Simulation summary

Calculations on CsK2GaCl6 (Fm-3m, No. 225) with GGA-PBEsol (remark: doubtful: the cell and its end members may not have kept one structure) yield an energy of mixing from Cs3GaCl6 and K3GaCl6 in the Fm-3m structure of 65.83 meV/atom.

Calculations on Cs2KGaCl6 (F-43m, No. 216) with WC (remark: doubtful: the cell and its end members may not have kept one structure) yield an energy of mixing from Cs3GaCl6 and K3GaCl6 in the Fm-3m structure of 36.16 meV/atom.